Computed values

1. Ba3SnTe3S (Cm, monoclinic): r2SCAN avg. NN distance at the Ba site (6 neighbors) 3.433 angstrom